First-principles data

Calculations on Pt$_{2}$Sn$_{2}$MoWS$_{12}$ (C2, monoclinic) with DFT-LDA (remark: doubtful: it includes the strain energy of another functional's geometry) yield an E$_{mix}$ (ref. PtSnMoS$_{6}$ and PtSnWS$_{6}$, both P312) of -0.305 meV per atom.